Substitutional F on the O site neighboring substitutional F on the O site (F_O–F_O) in rutile TiO2 (space group P4_2/mnm) (charge +2, atom: F with 3 Ti at 2.11 Å and 3 O at 2.54 to 2.74 Å, part of the defect) was studied in HSE06 ΔSCF on r2SCAN geometries (remark: such values missed their lab check, which had only other elements), where its F 1s XPS chemical shift vs. F on the O site (q = +1) equals -0.03 eV. Within HSE06, F interstitial in amorphous In-Zn-O (In:Zn = 2:1) (site-averaged, EF at the CBM, relative to ½F2) (remark: a learned potential made the glass; not checked against measurements) is found to have an energy required to form the defect in charge state -1 of -2.80 eV. Within PBEsol on r2SCAN+rVV10 geometries, a slab model of the monoclinic ZrO2 (011) surface (P21/c, free-standing, 8 cation layers) (after adsorption of 4 H2O per 38 Å² on each of the two surfaces) (remark: not checked against measurements; some molecules are loosely bound and turn easily; sensitive to the arrangement of H) is found to have a magnitude of the vacuum-level offset between the two faces of 0.01 eV. Within PBEsol on r2SCAN geometries, the intrinsic SF on (111) in random-alloy ZB InP0.25As0.75 (local composition same as the bulk alloy (unsegregated)) (remark: the same calculation in r2SCAN missed its lab check) is found to have a SFE of 26.8 mJ/m². Within r2SCAN-D4//ωB97X-D3(BJ), the gas-phase dissociation TaHF3 → TaHF2 + F (remark: not checked against measurements; a ground state's spin is unsure) is found to have an energy required to break the bond at T = 0 K of 6.10 eV. Within RPBE, iron cluster (n = 6) on a bare TiN(111) substrate with an titanium-terminated surface (most stable structure located, not reacted with the substrate) (remark: the same calculation in r2SCAN+rVV10 missed its lab check; the slab's magnetism may be an artefact; its magnetic state differs between methods) is found to have an energy released per atom when isolated adatoms aggregate into the cluster (positive if exothermic) of 0.33 eV, a binding energy of one atom to the rest of the adsorbed cluster, relative to an isolated adatom (positive if bound) of 0.45 eV, a formation energy per atom relative to the bulk metal of 0.31 eV, a binding energy per atom relative to free atoms (positive = bound) of 3.96 eV, a splitting energy into 4-atom + 2-atom adsorbed clusters of 0.65 eV and a splitting energy into 3-atom + 3-atom adsorbed clusters of 0.53 eV. Within r2SCAN+rVV10, La-substituted polar orthorhombic HfO2 with La on 6.25% of cation sites and 1.56% of the O sites vacant to compensate it (at zero stress, one Hf30La2O63 SQS realization, spatially uniform switching, roles of polar and spacer layers exchanged) (remark: not checked against measurements) is found to have a total energy change on polarization reversal with the dopant configuration frozen of 30.7 meV per formula unit and a Psp (half the switching charge along c) of 47.3 μC/cm2. gaseous Fe(CO)3(N2)⁺ (quartet, cation of: tricarbonyl(dinitrogen)iron) was studied in ωB97X-D3(BJ) (remark: a ground state's spin is unsure), where its Hirshfeld atomic charge of Fe equals 0.23 e, its net Hirshfeld charge of each carbonyl (CO) ligand equals 0.19 e, its Hirshfeld charge on the dinitrogen ligand equals 0.20 e, its Hirshfeld spin population on the Fe atom equals 2.78, its Hirshfeld spin per CO equals 0.06 and its Hirshfeld spin population on the dinitrogen ligand equals 0.05. the gas-phase dissociation MoCl(PMe3)⁻ → Mo(PMe3) + Cl⁻ was studied in ωB97M-V//ωB97X-D3(BJ) (remark: not checked against measurements; a ground state's spin is unsure), where its energy of dissociation at 0 K equals 1.94 eV. the aqueous cleavage of the Si-O bond of Si(OSiH3)2(OH)-OSiH3 (a cluster model of SiO2) by F⁻ (3 further explicit waters, etchant at 1 mol/L, associative path) was studied in ωB97M-V/SMD//B3LYP-D4 (remark: this method missed its lab check), where its gas-phase electronic energy component of the Gibbs free energy of activation at 25 °C equals -101.0 kJ/mol, its solvation part of ΔG_act (continuum model, T = 25 °C) equals 91.0 kJ/mol, its ΔZPE term of the free-energy barrier ΔG‡ at 25 °C equals 15.6 kJ/mol, its thermal enthalpy part of the Gibbs energy barrier at 25 °C equals -7.8 kJ/mol and its −TΔ‡S (25 °C) equals 76.1 kJ/mol. Substitutional Hf on the Si site neighboring a vacant O site (Hf_Si–Va_O) in quartz (SiO2) (space group P3_221) (spin-1/2 center with charge +1 and roughly C1 symmetry) was studied in DD-PBE0 on HSE06 geometries (remark: this charge is never the stable one), where its spin population summed over all Hf atoms equals 0.29 electrons, its spin population summed over all O atoms equals 0.26 electrons and its spin population summed over all Si atoms equals 0.46 electrons. Within r2SCAN+rVV10//rev-vdW-DF2, the reaction HCOOH(g) → 3/4 CO2(g) + 1/4 CH4(g) + 1/2 H2O(g) (remark: not checked against measurements) is found to have a reaction energy (electronic) of -0.51 eV, a Gibbs reaction energy at 200 °C, all gases at 1 bar each of -0.81 eV, a Gibbs reaction energy at 300 °C, all gases at 1 bar each of -0.87 eV and a Gibbs reaction energy at 400 °C, all gases at 1 bar each of -0.93 eV. Within ωB97M-V/C-PCM//B3LYP-D4, HF-promoted aqueous Si–F hydrolysis in Si(SiH3)3–F (a model cluster for Si after halogen etching) (3 additional explicit H₂O, etchant at 1 mol L⁻¹, associative reaction path) (remark: this method missed its lab check) is found to have an effective activation Gibbs energy at 25 °C (maximum rise above the lowest preceding minimum, reactants included) of 80.1 kJ/mol and a log10 of the reaction rate per bond in 1/s from the Eyring equation at 25 °C with 1 M etchant of -1.2. Within rev-vdW-DF2//r2SCAN+rVV10, SiH3(NiPr2) adsorbate on a bare m-HfO2(-111) slab (coverage 0.76 per nm², reacted: split into SiC6H16N (on O) and H (on Hf), 1 Si-H bond opened) (remark: not checked against measurements; other products may be lower) is found to have a reaction energy for chemisorption from the gas, with reaction at the surface (negative = exothermic) of -1.47 eV. Within r2SCAN ΔSCF on r2SCAN+rVV10 geometries, a C atom (in C4H12NSi; bonded to 3 H and N; one of 2 alike) of reacted SiMe2(NMe2)2 (split into C4H12NSi (on Al and O) and C2H6N (on Al)) on clean α-Al2O3(0001) (θ = 0.73 nm⁻²) (remark: not checked against measurements; other products may be lower) is found to have a C 1s photoemission peak shift on the binding-energy scale, taking C coordinated to 3 H and one N in vapor-phase SiMe2(NMe2)2 as zero of -0.16 eV, an initial-state shift ΔE_init(C 1s) relative to C bonded to 3 H and N in a free SiMe2(NMe2)2 molecule of 0.75 eV and a C 1s core-level shift due to final-state relaxation (reference: carbon attached to 3 H and one N in an isolated SiMe2(NMe2)2 molecule) of -0.91 eV. orthorhombic Pca2_1 Hf0.5Zr0.5O2 with Gd and Ge on 12.5% and 6.25% of the cation sites and compensating V_O on 3.12% of the O sites (σ = 0, single SQS configuration, Hf13Zr13Gd4Ge2O62) was studied in r2SCAN (remark: not checked against measurements), where its a equals 5.263 Å, its unit-cell parameter b equals 5.115 Å and its c-axis lattice parameter equals 5.134 Å. monoclinic (P21/c) Hf0.5Zr0.5O2 with Sc on 6.25% of the cation sites, compensating vacancies on 1.56% of the O sites and uncompensated vacancies on 1.56% of the O sites (stress-free, one quasi-random Hf15Zr15Sc2O62 cell) was studied in r2SCAN+rVV10 (remark: not checked against measurements), where its shortest axis of the pseudocubic unit cell equals 5.116 Å, its median of the three pseudocubic lattice parameters equals 5.193 Å and its longest cell edge in the pseudocubic setting equals 5.277 Å. Within r2SCAN, the CsCl-type NiAl(110) / about 10 Å of melt-quenched Ta3SiN2 / CsCl-type NiAl(110) junction (energetically most favorable of 3 small supercell samples, bottom-to-top layer order, in-plane alignment with close-packed rows parallel) (remark: this method missed its lab check; a learned potential made the glass) is found to have a W_sep (rigid) at the weakest rigid cut of 3.57 J m⁻², a relaxed W_sep at the weakest rigid cut of 2.81 J m⁻², a rigid work of separation (between the lower NiAl and the Ta3SiN2) of 3.69 J/m² and a rigid work of separation (between the Ta3SiN2 and the upper NiAl) of 3.93 J/m². Within RPBE + transition-state theory with a kT/h prefactor, a near-interface O vacancy in SiO2/4H-SiC(11-20) (0.0 Å into the amorphous SiO2 from interface 1, total charge 0, reaction: Si-Si + H2O → Si-OH + H-Si) (remark: one path at one site in one model; an end point may not be fully relaxed; may include a change elsewhere in the stack; not checked against measurements) is found to have a log10 of the ZPE-corrected forward rate constant in s⁻¹ at 125 °C of -0.2, a log10 of the ZPE-corrected forward rate constant in s⁻¹ at 400 °C of 5.4, a log10 of the backward rate constant in s⁻¹, including ZPE correction, at 125 °C of -3.3 and a log10 of the backward rate constant in s⁻¹, including ZPE correction, at 400 °C of 3.5. the gas-phase reaction HfI4 + Si(OCH3)(OSiH3)3 → Hf(CH3O)I3 + SiI(OSiH3)3 (second reactant: a molecular model of a methoxy group; surface modeled: silica) was studied in r2SCAN-D4//ωB97X-D3(BJ) (remark: not checked against measurements; another of the model's groups binds in the highest saddle, which may lie too low), where its ΔH‡(298 K) relative to separated reactants on the singlet surface equals 19.5 kJ/mol. A C interstitial defect (C_i) in diamond cubic Si (defect charge +1, spin moment 1 μB, 1×10²⁰ defects per cm³, phonon-electron scattering not included) was studied in HSE06 (partly with r2SCAN force constants) + T-matrix and Boltzmann transport (remark: the same calculation in r2SCAN missed its lab check on dopants that give free carriers; leaves out scattering by the defect's spin or reorientation; from a small supercell, whose images affect the defect strongly), where its average phonon-defect scattering rate at 1 THz equals 0.43 ns⁻¹, its average phonon-defect scattering rate at 1.5 THz equals 3.1 ns⁻¹, its average phonon-defect scattering rate at 2 THz equals 21 ns⁻¹, its average phonon-defect scattering rate at 3 THz equals 110 ns⁻¹, its average phonon-defect scattering rate at 4 THz equals 110 ns⁻¹ and its average phonon-defect scattering rate at 6 THz equals 88 ns⁻¹. CH3CH2C on Ir(211) was studied in RPBE//rev-vdW-DF2 (remark: the same calculation in rev-vdW-DF2 missed its lab check), where its formation energy w.r.t. CH4(g) + H2(g) equals 2.20 eV. a single gas-phase pair of neutral Li and Pd atoms (lowest state found, E(AB) − E(A) − E(B)) was studied in scalar-relativistic r2SCAN (remark: not checked against measurements), where its V(r = 1.4 Å) equals 2.360 eV, its V(r = 1.5 Å) equals 0.923 eV, its V(r = 1.6 Å) equals -0.049 eV and its V(r = 1.8 Å) equals -1.169 eV. Within r2SCAN+rVV10, the etch step (*Ge)2(*GeH)GeF + HCl(g) → (*Ge)(*GeH)GeClF + *GeH (HCl breaking the Ge-Ge back bond) on (100) germanium with a 2×1 dimer reconstruction and every dimer atom singly H-terminated (supercell cross-section 1.28 nm²) is found to have a length of the newly formed Ge–Cl bond in the product of 2.18 Å and a length of the newly formed Ge–H bond in the product of 1.54 Å. Within B2GP-PLYP-D3(BJ)//ωB97X-D3(BJ), the gas-phase dissociative electron attachment e⁻ + CoEt(CO)3 → CoEt(CO)2⁻ (rearranged) + CO (remark: not checked against measurements; the double hybrid and the other functionals disagree) is found to have a thermochemical reaction threshold ΔE(0 K) of 2.12 eV. Ni on Si's site in 3C-SiC (space group F-43m) (net spin 1 μB at charge +1 and 2 μB at charge 0) was studied in HSE06, where its (0/+1) level relative to the valence band maximum equals 0.50 eV and its (0/+1) level's depth below the conduction band minimum equals 1.73 eV. The reaction O-H* + Ru(tmm)(CO)3 → O-Ru(CO)3(tmm·H)* (Ru(tmm)(CO)3 = tricarbonyl(trimethylenemethane)ruthenium) at a full inhibitor layer of (dimethylamino)trimethylsilane (bound by SiMe3(NMe2) + H* → SiC3H9* + C2H7N; 2.5 per nm²), less one molecule per cell, on amorphous Si2N2O with 1.7 NH2, 3.4 OH and 3.4 NH per nm² (1.18 nm² cell, gas at 10 Pa) was studied in transition-state theory on optB88-vdW//r2SCAN+rVV10 (remark: not checked against measurements; its edge-sharing tetrahedra may be unusually reactive; one patch of a glass that a learned potential made; the product can fall back, so it assumes a further step that takes 1 s; the slab has a lower form; with estimated vibrations), where its log₁₀ of the net reaction rate per surface site (s⁻¹) at 150 °C, side reactions ignored equals -19.6, its log₁₀ of the net reaction rate per surface site (s⁻¹) at 250 °C, side reactions ignored equals -18.5 and its log₁₀ of the net reaction rate per surface site (s⁻¹) at 350 °C, side reactions ignored equals -17.8. one Mo adatom on unsupported graphene with one missing C atom, under 6% biaxial tension was studied in rev-vdW-DF2 on r2SCAN+rVV10 geometries (remark: not checked against measurements; leaving the opening costs more), where its barrier to cross the sheet from its landing position equals 1.82 eV. Within PBEsol, scandium-doped wurtzite AlN (25% of cation sites) ((0001) film, εxx = εyy = 0%, single SQS cell (Al36Sc12N48)) (remark: not checked against measurements) is found to have a c-axis longitudinal speed of sound under open-circuit conditions of 9.02 km s⁻¹. Within optB88-vdW//rev-vdW-DF2, CH2CHCH adsorbed on the Al/Ni termination of NiAl(110) (remark: the same calculation in rev-vdW-DF2 missed its lab check) is found to have a formation energy w.r.t. CH4(g) + H2(g) of 3.39 eV. Within PBEsol, WSi2 (space group I4/mmm) (C11b phase, under uniaxial tensile stress along [001]) (remark: the same calculation in r2SCAN missed its lab check; in r2SCAN an instability sets in before the peak) is found to have an ideal tensile strength (first maximum of the true stress) of 37.0 GPa. Within harmonic transition-state theory on rev-vdW-DF2, the reaction ScI3* + H* → ScI2* + HI* on Sc/Si-terminated ScSi(010) (axes c < a < b) (remark: this method missed its lab check on barriers; close to its periodic image, so may depend on the cell's size; no saddle, and the path may rise further) is found to have a log10 of the forward rate coefficient in s⁻¹ per surface site at 200 °C, for unit coverages of the reactants of -16.6, a log10 of the forward rate coefficient in s⁻¹ per surface site at 300 °C, for unit coverages of the reactants of -11.2, a log10 of the forward rate coefficient in s⁻¹ per surface site at 400 °C, for unit coverages of the reactants of -7.3 and a base-10 logarithm of the per-site reverse rate constant in s⁻¹ at 300 °C and unit coverages of 13.1.